HSE06 predicts that interstitial H near the monoclinic HfO2(001)/amorphous SiO2 interface (z = 0.2 Å into a-SiO2 (z = 0 at interface 2), nearest bonded atoms 1 O at q = +2, 1 Hf and 1 Si at q = -1) (remark: one site in one model; a metastable level; includes a wider rearrangement of the stack; its rebonding leaves an atom further out short of a bond; the H stays a proton, with its electrons on the stack's own atoms; this method missed its lab check) has an Et − Ev (0/-1), a-SiO2 of 4.29 eV and an energy from the 0/-1 transition level up to the amorphous SiO2 CBM of 3.18 eV.